First-principles data

r²SCAN predicts that TaNiRhCu [I$\bar{4}$m2] has a ΔH$_f$ of -0.4 eV atom⁻¹.
r²SCAN predicts that Co14NiIr [P4/mmm] has a ΔH$_f$ of 0.0 eV atom⁻¹.
r²SCAN gives Mn$_2$Fe$_{21}$B$_6$ [Fm$\bar{3}$m] a ΔH$_f$ of -0.1 eV atom⁻¹.
r²SCAN+U gives Zn$_2$CoF$_6$ [R3] a ΔH$_f$ of -2.5 eV atom⁻¹.
r²SCAN+U gives RbIn$_2$NpBr$_6$ [R3] a ΔH$_f$ of -1.5 eV atom⁻¹.
r²SCAN+rVV10 gives C$_4$H$_{14}$N$_3$O$_{12}$S$_2$Tb [P$\bar{1}$] a ΔH$_f$ of -0.7 eV atom⁻¹.
r²SCAN predicts that CaRhGe$_3$ [I4mm] has a ΔH$_f$ of -0.6 eV atom⁻¹.
r²SCAN+rVV10 predicts that C$_7$H$_{16}$ClN$_3$SSn [P$\bar{1}$] has a ΔH$_f$ of -0.2 eV atom⁻¹.
r²SCAN+rVV10 predicts that Ba$_2$Zr$_3$S$_8$ [C2/m] has a ΔH$_f$ of -2.0 eV atom⁻¹.
r²SCAN+U gives Mn$_2$ZrGe$_4$O$_{12}$ [P4/nbm] a ΔH$_f$ of -2.3 eV atom⁻¹.
r²SCAN+U gives Cs$_4$Ni$_3$O$_6$ [P$\bar{1}$] a ΔH$_f$ of -1.3 eV atom⁻¹.
r²SCAN+rVV10 predicts that C$_{19}$H$_{12}$Cl$_2$N$_2$O$_4$ [P$\bar{1}$] has a ΔH$_f$ of -0.1 eV atom⁻¹.